Calculated properties

Within DFT-PBEsol, a neutral vacancy on the silicon sublattice (site 2 of 2) in GeSi3O8 [No. 10] (supercell of 48 atoms) (remark: doubtful: the moment doesn't fit the electron count, so bands are partly filled on this k-mesh) is found to have a total spin magnetic moment of the cell of 2.978 μB and a maximum local spin moment of 0.296 μB. Within AM05, zinc replacing aluminum (site 2 of 3) in akdalaite (HAl5O8) (on 1 of 10 sublattice sites) is found to have a total spin magnetic moment of the cell of 1 μB and a maximum local spin moment of 0.223 μB. Within DFT-PBEsol, a neutral Bi vacancy in a sheet of BiSbTe3 (20-atom cell) (remark: doubtful: the moment doesn't fit the electron count, so bands are partly filled on this k-mesh) is found to have a total spin magnetic moment of the cell of 0.778 μB and a maximum local spin moment of 0.066 μB. Within DFT-PBE, a neutral native gallium interstitial in copper scandium gallium oxide (Cu2ScGaO4) [No. 164] (supercell of 32 atoms) (remark: doubtful) is found to have a total spin magnetic moment of the cell of 0.117 μB and a maximum local spin moment of 0.023 μB. Tantalum replacing titanium in hafnium titanium oxide (Hf3TiO8) [No. 215] (on 1 of 4 sublattice sites) was studied in DFT-PBE, where its total spin magnetic moment of the cell equals 1 μB and its maximum local spin moment equals 0.230 μB. Nitrogen replacing oxygen (4-fold site) in Ni3SO6 [No. 146] (on 1 of 24 sublattice sites) was studied in PBE+U (remark: not the ground state), where its total spin magnetic moment of the cell equals 23 μB and its maximum local spin moment equals 1.719 μB. Cl substituting for O (4-fold site) in Li2GeO3 [Cmc21] (1 in 18) was studied in r2SCAN+D3(BJ), where its total spin magnetic moment of the cell equals 1 μB and its maximum local spin moment equals 0.152 μB. Within DFT-PBEsol, S substituting for O (site 1 of 2) in MnCr2O4 [I41md] (1 in 16) is found to have a total spin magnetic moment of the cell of 0.000 μB and a maximum local spin moment of 4.222 μB.